{"formula": "Sr₄BaS₅", "sg": "I4/mmm", "xc": "SevenNet-l3i5+D3(BJ) (machine-learned potential)", "V/N [Å³ per atom]": 28.1}
{"formula": "In₅AlP₄As₂", "sg": "P3m1", "case": "biaxially strained by +2.4% in the (0001) plane, cell otherwise fixed", "xc": "HSE06", "remark": "without LO-TO splitting", "maximum zone-center phonon frequency (no LO-TO splitting) [cm-1]": 416}
{"formula": "CoPSe", "sg": "Pmn21", "xc": "vdW-DF2", "density of states within about 0.2 eV of the Fermi energy [states/eV per atom]": 0.133}
{"formula": "BeCuGe₂As₄", "sg": "I4̄2m", "xc": "PBEsol+D3(BJ)", "density of states within about 0.2 eV of the Fermi energy [states/eV per atom]": 0.380}